Relaxed structures from a DFT study of Tc on Al's site in AlN (P63mc)

They can include metastable forms and reference structures, such as a clean host or a free molecule. Learned potentials proposed many of the starting structures, and made any amorphous part.

A periodic cell (Al79N80Tc, charge -1, net moment 1 μB), relaxed in HSE06:
160
Lattice="-12.4285 0 0 6.2142 -5.3817 9.9579 -1.5536 13.4542 0" pbc="T T T"
Al -12.454 1.853 0.019
Al -9.295 1.852 0.019
Al -7.746 4.502 0.006
Al -4.663 4.479 0.001
Al -1.572 4.501 0.002
Al -12.431 7.161 -0.001
Al -9.308 7.152 0.006
Al -6.208 7.179 0.001
Al -3.123 7.159 0.006
Al -10.863 9.819 0.015
Al -1.565 9.821 0.014
Al -7.77 9.862 0
Al -4.657 9.866 -0.001
Al -9.3 12.545 0.012
Al -3.127 12.548 0.012
Al -6.214 12.558 0.004
N -10.874 -0.883 1.88
N -7.757 -0.895 1.906
N -4.66 -0.895 1.905
N -1.563 -0.893 1.906
N -9.306 1.812 1.911
N -6.211 1.793 1.898
N -3.11 1.795 1.899
N -0.013 1.813 1.912
N -10.875 4.483 1.9
N -7.758 4.492 1.91
N -4.661 4.485 1.905
N -1.56 4.488 1.904
N -9.313 7.163 1.91
N -6.211 7.175 1.904
N -3.115 7.166 1.91
N -0.001 7.166 1.902
N -10.874 9.845 1.91
N -1.554 9.846 1.909
N -7.764 9.862 1.906
N -4.663 9.864 1.905
Al -10.875 0.883 2.442
Al -10.899 11.669 2.436
Al -1.529 11.67 2.435
Al -7.769 0.895 2.488
Al -4.66 0.896 2.491
Al -1.552 0.897 2.489
Al -9.319 3.595 2.494
Al -6.213 3.583 2.49
Al -3.107 3.586 2.491
Al -0.002 3.596 2.497
Al -10.874 6.275 2.49
Al -7.758 6.281 2.508
Al -4.667 6.277 2.506
Al -1.557 6.278 2.494
Al -9.321 8.965 2.489
Al -6.213 8.966 2.499
Al -3.107 8.967 2.49
Al 0 8.964 2.493
Al -7.768 11.66 2.489
Al -4.659 11.661 2.49
N -9.321 -1.797 4.368
N -6.212 -1.792 4.387
N -3.109 -1.792 4.387
N -0.001 -1.797 4.368
N -7.766 0.898 4.389
N -4.66 0.896 4.392
N -1.554 0.9 4.39
N 1.553 0.904 4.372
N -9.322 3.594 4.39
N -6.213 3.581 4.384
N -3.106 3.586 4.389
N -0.001 3.596 4.397
N -7.756 6.283 4.414
N -4.671 6.28 4.412
N -1.555 6.276 4.392
N 1.554 6.277 4.389
N -9.321 8.966 4.385
N -6.213 8.962 4.407
N -3.108 8.967 4.385
N 0 8.964 4.393
Al 1.553 -0.896 4.947
Al -7.775 -0.9 4.965
Al -4.66 -0.899 4.981
Al -1.546 -0.9 4.965
Al -9.326 1.793 4.967
Al -6.215 1.789 4.981
Al -3.106 1.791 4.981
Al 0.005 1.794 4.968
Al -7.764 4.478 4.98
Al -4.663 4.476 4.98
Al -1.556 4.485 4.987
Al 1.556 4.487 4.986
Al -9.324 7.178 4.981
Al -6.213 7.18 5.038
Al -3.105 7.178 4.982
Al 0 7.174 4.982
Al -7.774 9.869 4.974
Al -4.654 9.87 4.975
Al -1.554 9.871 4.968
Al 1.554 9.871 4.967
N -6.232 -3.573 6.858
N -3.088 -3.573 6.859
N 0.001 -3.589 6.874
N 3.107 -3.589 6.874
N -7.775 -0.895 6.868
N -4.659 -0.901 6.882
N -1.545 -0.894 6.868
N 1.553 -0.899 6.862
N -6.214 1.784 6.88
N -3.105 1.786 6.879
N 0.003 1.796 6.873
N 3.103 1.79 6.87
N -7.765 4.462 6.864
N -4.662 4.461 6.864
N -1.556 4.482 6.886
N 1.556 4.485 6.885
N -9.331 7.18 6.868
N -3.097 7.178 6.868
N 0 7.173 6.878
N -6.213 7.186 6.98
Al -6.223 -1.788 7.471
Al -3.096 -1.788 7.472
Al 0.003 -1.795 7.459
Al 3.104 -1.794 7.458
Al -7.774 0.896 7.463
Al -4.659 0.893 7.472
Al -1.547 0.896 7.464
Al 1.553 0.892 7.459
Al -6.214 3.582 7.472
Al -3.109 3.579 7.482
Al 0.002 3.587 7.472
Al 3.109 3.58 7.477
Al -7.803 6.248 7.491
Al -4.624 6.246 7.491
Al -1.553 6.279 7.478
Al 1.554 6.281 7.478
Al -6.214 9.04 7.48
Al -3.111 8.966 7.469
Al 0 8.969 7.462
Al 3.112 8.968 7.468
N -4.661 -4.163 9.317
N -4.464 6.127 9.329
N 4.465 6.13 9.329
N -1.553 -4.484 9.371
N 1.554 -4.484 9.365
N 4.66 -4.481 9.371
N 0.005 -1.798 9.366
N 3.101 -1.794 9.365
N -6.247 -1.742 9.367
N -3.072 -1.742 9.37
N -4.657 0.892 9.372
N -1.535 0.898 9.366
N 1.546 0.883 9.364
N 4.647 0.902 9.367
N -3.085 3.54 9.377
N 3.084 3.544 9.374
N -6.215 3.561 9.368
N 0.003 3.585 9.371
N -1.527 6.275 9.373
N 1.528 6.278 9.373
Tc -6.213 7.247 9.581
Al 0.002 -3.592 9.954
Al 3.105 -3.589 9.955
Al -4.66 -0.903 9.953

A periodic cell (Al79N80Tc, charge -1, net moment 5 μB), relaxed in HSE06:
160
Lattice="-12.4285 0 0 6.2142 -5.3817 9.9579 -1.5536 13.4542 0" pbc="T T T"
Al -12.428 1.785 0.004
Al -3.11 1.797 0
Al -12.427 7.171 0
Al -10.883 9.869 0.002
Al -4.651 9.87 0.002
Al -9.32 12.555 0.004
Al -6.215 12.556 0.003
Al -1.553 9.843 0.054
Al -12.411 12.566 0.054
Al -3.124 12.566 0.054
N -7.763 -0.897 1.906
N -4.664 -0.898 1.905
N -9.316 1.794 1.897
N -6.214 1.788 1.892
N -3.111 1.798 1.903
N 0 1.792 1.909
N -10.877 4.478 1.887
N -7.765 4.483 1.891
N -4.659 4.48 1.886
N -1.553 4.482 1.899
N -9.322 7.175 1.893
N -6.213 7.176 1.892
N -3.107 7.167 1.897
N 0.001 7.168 1.898
N -10.879 9.867 1.903
N -7.767 9.869 1.89
N -4.655 9.867 1.903
N -10.845 -0.881 1.953
N -1.582 -0.881 1.953
N -1.553 9.827 1.954
Al -10.868 0.906 2.507
Al -7.767 0.897 2.492
Al -4.661 0.896 2.491
Al -1.559 0.906 2.507
Al -9.323 3.586 2.476
Al -6.209 3.583 2.475
Al -3.109 3.59 2.489
Al 0 3.587 2.49
Al -10.877 6.27 2.478
Al -7.767 6.279 2.483
Al -4.659 6.271 2.477
Al -1.553 6.277 2.491
Al -9.321 8.973 2.479
Al -6.214 8.974 2.478
Al -3.114 8.955 2.509
Al 0.008 8.956 2.51
Al -10.865 11.658 2.509
Al -7.767 11.659 2.492
Al -4.67 11.658 2.508
Al -1.553 11.657 2.453
N -9.315 -1.796 4.404
N -6.214 -1.79 4.392
N -3.112 -1.797 4.403
N -0.001 -1.798 4.38
N -7.768 0.9 4.394
N -4.658 0.895 4.39
N -1.554 0.904 4.404
N 1.552 0.903 4.402
N -9.335 3.581 4.362
N -6.199 3.578 4.36
N -3.105 3.586 4.389
N -0.003 3.588 4.389
N -7.767 6.277 4.375
N -4.65 6.266 4.362
N -1.553 6.276 4.389
N 1.543 6.267 4.363
N -9.318 8.984 4.364
N -6.217 8.984 4.364
N -3.116 8.96 4.406
N 0.01 8.961 4.407
Al -7.766 -0.895 4.986
Al -4.661 -0.898 4.985
Al -1.55 -0.9 4.97
Al 1.55 -0.9 4.971
Al -9.322 1.799 4.989
Al -6.212 1.797 4.985
Al -3.109 1.795 4.983
Al 0.001 1.798 4.985
Al -7.767 4.462 4.953
Al -4.664 4.484 4.973
Al -1.554 4.485 4.98
Al 1.557 4.485 4.974
Al -9.337 7.184 4.956
Al -6.197 7.184 4.955
Al -3.112 7.165 4.99
Al 0.005 7.165 4.99
Al -7.768 9.864 4.975
Al -4.668 9.861 4.993
Al -1.554 9.863 4.973
Al 1.562 9.863 4.993
N -7.767 4.26 6.787
N -6.028 7.284 6.79
N 2.922 7.285 6.791
N -6.214 -3.582 6.877
N -3.092 -3.56 6.888
N -0.001 -3.591 6.877
N 3.095 -3.558 6.889
N -7.766 -0.895 6.884
N -4.656 -0.902 6.884
N -1.548 -0.89 6.876
N 1.543 -0.899 6.876
N -6.192 1.764 6.882
N -3.105 1.791 6.883
N -0.002 1.796 6.884
N 3.088 1.764 6.886
N -4.656 4.478 6.875
N -1.554 4.477 6.882
N 1.55 4.479 6.876
N -3.082 7.165 6.886
N -0.024 7.166 6.887
Al -6.214 -1.796 7.468
Al -3.097 -1.786 7.467
Al -0.002 -1.801 7.461
Al 3.101 -1.781 7.466
Al -7.766 0.901 7.465
Al -4.653 0.886 7.471
Al -1.551 0.898 7.464
Al 1.544 0.887 7.467
Al -6.21 3.568 7.469
Al -3.109 3.586 7.467
Al 0.003 3.589 7.468
Al 3.105 3.568 7.469
Tc -7.767 6.272 7.534
Al -4.649 6.281 7.471
Al -1.553 6.272 7.474
Al 1.543 6.283 7.471
Al -6.201 8.98 7.471
Al -3.109 8.961 7.461
Al 0.003 8.964 7.462
Al 3.095 8.981 7.472
N -4.656 -4.483 9.38
N -1.552 -4.488 9.367
N 1.554 -4.486 9.369
N 4.655 -4.483 9.382
N -6.215 -1.799 9.369
N -3.103 -1.791 9.369
N -0.001 -1.797 9.364
N 3.106 -1.79 9.368
N -4.658 0.892 9.371
N -1.553 0.898 9.365
N 1.549 0.893 9.368
N 4.662 0.894 9.369
N -6.215 3.579 9.378
N -3.11 3.588 9.369
N 0.003 3.59 9.369
N 3.109 3.579 9.378
N -4.657 6.281 9.381
N -1.553 6.276 9.375
N 1.551 6.282 9.381
N 4.661 6.276 9.676
Al -3.103 -3.588 9.955
Al 0 -3.593 9.951
Al -4.661 -0.903 9.952
Al -1.551 -0.896 9.952
Al 1.552 -0.9 9.95
Al 4.661 -0.899 9.956
Al -3.107 1.794 9.954
Al 0.001 1.796 9.953
Al 3.107 1.789 9.956
Al -1.554 4.485 9.954
